Computed values

With PBE, we obtain for Ca1 F3 Li1 (R-3c) a net spin moment of 0.00 Bohr magnetons per atom.

Calculations on Ba2 O6 Pb1 Sb1 (R-3) with r2SCAN yield a net spin moment of 0.00 Bohr magnetons per atom.

With r²SCAN+rVV10, we obtain for Ba4La2SiTe5 (P-3m1) a net spin moment of 0.00 Bohr magnetons per atom.

With r²SCAN+rVV10, we obtain for Bi1 Pt1 S1 (C2/c) a net spin moment of 0.00 Bohr magnetons per atom.

Calculations on Cd4 K1 P3 (P4/mmm) with r2SCAN yield a net spin moment of 0.00 Bohr magnetons per atom.

With r2SCAN, we obtain for defect chalcopyrite CdGa2Te4 (I-4) a net spin moment of 0.00 Bohr magnetons per atom.

With r²SCANh, we obtain for F1 Hf1 O3 Y1 (P21/c) a net spin moment of 0.00 Bohr magnetons per atom.

Calculations on As2 Mo1 Ni1 (P21/m) with PBE yield a net spin moment of 0.00 Bohr magnetons per atom.

Calculations on Na4VO4Cl (I-4) with PBE yield a net spin moment of 0.00 Bohr magnetons per atom.

Calculations on Cu4 Ti1 (Pnma) with r2SCAN yield a net spin moment of 0.00 Bohr magnetons per atom.

Calculations on F6 Li2 Mn1 (P42/mnm) with r²SCANh yield a net spin moment of 0.33 Bohr magnetons per atom.

Calculations on MoSi2-type Au2Al with r2SCAN yield a net spin moment of 0.00 Bohr magnetons per atom.

Calculations on Al1 Sc2 (I4/mmm) with r2SCAN (remark: the magnetic order is undecided) yield a net spin moment of 0.00 Bohr magnetons per atom.

Calculations on O2 Si1 (I-4m2) with PBE yield a net spin moment of 0.00 Bohr magnetons per atom.

Calculations on CuMn2F6 (Cc) with r²SCAN+U (remark: the magnetic order is undecided) yield a net spin moment of 0.00 Bohr magnetons per atom.

Calculations on Cl6 Ni1 Rb2 (P-3m1) with r²SCAN+rVV10 yield a net spin moment of 0.00 Bohr magnetons per atom.